Calculated properties

* C vacancy near the SiO2/4H-SiC interface on the polar faces (model 3), 3.2 Å inside 4H-SiC from interface 2, where its C face (000-1) meets SiO2, site bonded to 4 Si: HISS (remark: one site in one model; a metastable level in HSE06; a nearby site is lower; a lower state of another sort isn't counted; includes a wider rearrangement of the stack; involves a charge that breaks a bond of the interface's own; the same calculation in HSE06 missed its lab check) (+1/0) charge transition level above the VBM of 4H-SiC 1.22 eV